First-principles data

crystal, system, method, remark, result
a free-standing (100) film of 6 cation layers cut from polar orthorhombic (Pca21) HfO2, "polar axis c, 1×2 cell, bare, doped with 2 N for O and 1 O vacancy per 51 Å² cell, dopants in the middle layers", r2SCAN+rVV10, not checked against measurements; the doped film is only metastable; the k-mesh can miss a band edge, ionisation energy on the higher-vacuum-level side 7.36 eV; ionization potential (IP) at the face with the lower vacuum level 7.19 eV; electron affinity of the surface with the higher vacuum level 3.63 eV; χ (surface with lower E_vac) 3.47 eV; calculated energy band gap (counting any surface states) 3.7 eV
(30-32)[1-210] symmetric tilt GB in hcp Os, -, DFT (r2SCAN), -, closest Os-Os approach 2.48 Å